Compound	Space group	System	Theory	Remark	Result
orthorhombic AgAu$_{4}$Sn$_{3}$	Pmm2	-	PBEsol+D3(BJ)	-	electronic DOS in a window of about ±0.2 eV centered on the Fermi energy 0.389 states/eV per atom
rhombohedral In$_{2}$Se	R-3m	with the lattice vectors of In$_{2}$S	DFT (PBEsol)	without LO-TO splitting	maximum zone-center phonon frequency (no LO-TO splitting) 154 cm-1
hexagonal AlNNb$_{2}$	P6$_{3}$/mmc	-	DFT (r2SCAN)	-	bulk resistivity at room temperature 33.4 micro-ohm cm
monoclinic AgAlSe$_{2}$SiTe$_{2}$	C2	-	r²SCAN+D4	-	average high-frequency dielectric constant 7.351; zero-frequency electronic refractive index (directional average) 2.711